Calculated properties

crystal	space group	case	theory	density of states within about 0.2 eV of the Fermi level [states/eV per atom]
rock-salt silver fluoride(001) surface	Fm-3m	12.2 Å film	DFT-LDA	0.473
LaPd4In2	-	(101) film, about 9 Å thick (on the ordered crystal's own axes)	DFT-LDA	0.494